{"formula": "initially bare W(110), after adsorbing 1.2 Br per nm²", "case": "0.85 nm² cell", "xc": "r2SCAN+rVV10", "remark": "from a provisional projection", "mean Br-W ICOHP for added Br bonded to 3 W [eV]": -2.07, "ICOBI bond index of the Br–W bonds, averaged over added Br with W coordination number 3": 0.32}